We ran LAK on Cr2SeS2 (space group C2/c) and found that its theoretical LAK band gap is 0.83 eV.